{"formula": "amorphous InGaO_x (In/Ga = 1/1)", "case": "O atom (neighbours Ga at 1.83 Å (which has 3 O), In at 2.14 Å (5 O), In at 2.21 Å (6 O); 2.89 Å from the defect) at an O vacancy (charge +1; the missing O was bonded to 3 Ga; nearest metals Ga at 1.9 Å, Ga at 2.1 Å, Ga at 2.3 Å, Ga at 3.3 Å and In at 3.4 Å)", "xc": "r2SCAN meta-GGA", "remark": "not checked against measurements; a learned potential made the glass; the structure isn't a minimum in HSE06; it may ionize in a larger cell; this form is never the stable one in HSE06", "¹⁷O Fermi contact term [MHz]": -49.1, "smallest-magnitude principal value of the ¹⁷O hyperfine tensor [MHz]": -40.7, "intermediate-magnitude principal value of the ¹⁷O hyperfine tensor [MHz]": -41.3, "¹⁷O HFC tensor principal value of greatest magnitude [MHz]": -65.4}